{"formula": "Na2MgP", "sg": "P4/nmm", "xc": "PBEsol", "volume per atom [Å³ per atom]": 24.9}
{"formula": "triclinic PdV2O6", "sg": "P-1", "xc": "r2SCAN", "volume per atom [Å³ per atom]": 11.5}